With DFT-PBE, we obtain for Na2TaNbO6 (R3) (+1.5% biaxial strain in the (0001) plane) (remark: doubtful: the k-points may have missed a band edge, or a crossing of bands) a mean electron mass of 2.98 m_e. Calculations on Sc2Ge2Te5 (P-3m1) (-1% biaxial strain in the (11-20) plane) with rev-vdW-DF2 (remark: doubtful) yield a mean electron mass of 0.44 m_e. With DFT-PBE, we obtain for SnSi3O8 (Cmmm) (-1% biaxial strain in the (001) plane) a mean electron mass of 0.34 m_e. Calculations on γ-HMnO2 (P21/c) (at 8 GPa) with PBE+U yield a mean electron mass of 1.52 m_e. With rev-vdW-DF2, we obtain for InB7N8 (Amm2, orthorhombic) a mean electron mass of 0.90 m_e. Calculations on ZrSi5C6 (P3m1, trigonal) with DFT-PBEsol yield a mean electron mass of 0.30 m_e. Calculations on ordered Ga0.75Al0.25N (R-3m, rhombohedral) (biaxial ε_∥ = +0.75%, (0001) plane) with PBE+D4 yield a mean electron mass of 0.25 m_e. With DFT-PBEsol, we obtain for ordered Mg0.5Zn0.5O (P3m1, trigonal) (biaxial ε_∥ = +3%, (0001) plane) a mean electron mass of 0.24 m_e.